Simulation summary

| compound | symmetry | case | theory | remark | result |
|---|---|---|---|---|---|
| aqueous Si-O scission with HF as the etching species (Si(OH)2F-OSiH3 cluster for SiO2) | - | 6 further explicit waters, etchant at 1 mol/L, associative path | ωB97M-V/SMD//B3LYP-D4 | this method missed its lab check | ΔG(separated reactants → product complex) at 25 °C 17.9 kJ/mol |
| germanium (Ge) | - | complex formed by a substitutional S dopant and a substitutional B dopant, at the measured lattice, charge +1, C3v symmetry, atom: the defect's S, with 3 Ge as neighbours | r²SCAN | - | Einstein frequency along the stiffest axis (all other atoms fixed) 241 1/cm; single-atom vibrational frequency along the axis of intermediate stiffness with all other atoms frozen 241 1/cm; lowest vibrational wavenumber from the single-atom partial Hessian (all other atoms frozen) 185 1/cm |
| Zn2SnO4 (P4122) with 25% of the Sn sites occupied by Ge (3.1×10²¹ cm⁻³) | - | periodic array of neutral dopants, at the undoped r2SCAN lattice, no spin-orbit coupling | HSE06 on r²SCAN geometries | not checked against measurements | conduction electron group velocity as a fraction of the undoped band's at the filling level for one electron per dopant atom, corrected for folding by the dopant superlattice 1; unfolded conduction-band spectral weight at the Fermi level expected for one electron per dopant 98 %; fraction of conduction-band weight on germanium at the level one electron per dopant would fill to 4.8 %; contribution of the replaced host atom to the conduction band before doping, at the Fermi level for one electron per dopant 6.1 % |
| cluster of 4 Bi atoms on the clean rutile TiO2(110) surface | - | unreacted with the surface | r²SCAN+rVV10 | this method missed its lab check; depends on the slab's thickness | ΔE(upright or heaped − flat-lying) -0.69 eV |
| one Br atom + pristine 1L-WSe2 (1H phase, no substrate) | - | - | r²SCAN+rVV10 | r2SCAN+rVV10 missed the one such barrier measured; bonds of the sheet break open; new bonds form within the sheet | transition-state energy for permeation relative to the free atom 7.00 eV; transition-state energy for passing through the sheet, relative to ½ Br2 8.15 eV |
| the reaction AlH3Cl* → AlH2Cl* + H* on Al-terminated D023-ZrAl3(110) | - | - | r²SCAN+rVV10//rev-vdW-DF2 | the same calculation in rev-vdW-DF2 missed its lab check | intrinsic activation energy of the surface step, from the adsorbed reactant 0.11 eV |
| zircon-type ZrSiO4 | - | complex formed by a P-on-Si substitution and a N-on-O substitution, in its lowest form at each charge | HSE | not checked against measurements | relaxation volume (charge state +1, electron reservoir at the VBM) 0.6 Å3; relaxation volume for q = +1, EF at the CBM 5.0 Å3 |
| a-In-Zn-O (cation ratio In:Zn = 5:1) | - | O atom (bonded to 4 In; 2.79 Å from the defect) at an O vacancy holding one H (charge -1; as H on metal; the missing O was bonded to 4 In; nearest metals In at 2.0 Å, In at 2.2 Å, In at 2.3 Å, In at 2.4 Å and Zn at 3.3 Å) | LAK on r²SCAN geometries | such values missed their lab check; a learned potential made the glass; it may ionize in a larger cell; metals trap two of the electrons, and in HSE06 such forms are almost never as stable as charge +1 | NQCC C_Q for ¹⁷O 2.21 MHz |
| amorphous oxide with a metal composition of In:Ga:Zn = 1:2:1 | - | In atom (bonded to 6 O; 3.73 Å from the defect) at an O vacancy (charge +2; the missing O was bonded to 1 In and 2 Zn; nearest metals Zn at 2.0 Å, In at 2.0 Å, Zn at 2.1 Å, Ga at 3.5 Å and In at 3.7 Å) | r²SCAN | not checked against measurements; a learned potential made the glass; includes a lasting rearrangement of the glass; without the cell's charged background, about 0.2 eV higher per unit of positive charge; with the core hole its sign may differ | initial-state contribution to the In 1s binding energy shift from the average over In atoms in the defect-free film 0.03 eV; defect-induced initial-state shift in the In 1s binding energy of the same atom 0.46 eV |
| hexagonal lanthanum sesquioxide | P-3m1, no. 164 | complex formed by an O self-interstitial and a Ge-on-La substitution, charge 0, spin 1/2, about C1 symmetry, nucleus: O with 1 Ge at 1.76 Å and 3 La at 2.55 to 3.11 Å, part of the defect, 2.19 Å from the atom with the most spin | DD-PBE0 on HSE06 geometries | this charge is never the stable one | ¹⁷O Fermi contact term -65.9 MHz; electron–nuclear dipolar coupling constant T for ¹⁷O (A∥ = A_iso + 2T) -65.1 MHz; ¹⁷O CQ 6.21 MHz; net spin within the atom's Voronoi cell 0.397 electrons |
| reactant complex of the gas-phase abstraction Rh(EtCp)(CO)2 + OH → Rh(cyclo[C(CH2CH2)CHCHCHCH])(CO)2 + H2O | - | doublet | ωB97M-V//ωB97X-D3(BJ) | not checked against measurements | 298 K enthalpy referenced to the isolated reactants -73.7 kJ/mol |
| F* on Al/Rh-terminated RhAl(110) bearing 15.8 Al* per nm² | - | 1.01 nm² cell | rev-vdW-DF2 | the surface itself rearranges | shortest F–Al bond length between adsorbate and surface 1.68 Å |
| tetragonal MgSe2Zn | P-4m2, no. 115 | Na-on-Mg substitution, an ordered alloy | r²SCAN+rVV10 with HSE06 band edges + a polaron self-interaction correction | such peaks were too low in GaN; this method missed its lab check on levels | emission peak energy for radiative electron capture in charge state 0 1.81 eV |
| β-Ga2O3 | C2/m | F on O's site next to Ti on Ga's site, charge +1, spin 1/2, on the O site with 3 Ga at a mean 1.91 Å and the Ga site with 6 O at a mean 2.00 Å, about C1 symmetry, nucleus: Ga with 4 O at 1.83 to 1.88 Å, 3.45 Å from the atom with the most spin | r²SCAN on HSE06 geometries | rough, as it's sensitive to the k-mesh; the isotropic part lacks core polarization; in a test radical the isotropic part was over 25% off the all-electron value | ⁶⁹Ga isotropic hyperfine coupling 25.9 MHz; Ga-69 dipolar hyperfine constant A_dip (A∥ = A_iso + 2A_dip) 0.78 MHz |
| AlP | F-43m | cleavage on the (111) plane, cut between atomic planes 2.37 Å apart, with Al outermost on one side and P on the other | r²SCAN | not checked against measurements | ideal cleavage strength (rigid separation) 21.9 GPa; displacement jump at peak traction 0.64 Å |
| gas-phase dissociation MnCp(CO)(OH2) → MnCp(CO) + H2O | - | - | B2GP-PLYP-D3(BJ)//ωB97X-D3(BJ) | not checked against measurements; a ground state's spin is unsure; spin-contaminated | bond dissociation energy (BDE) at 0 K 0.32 eV |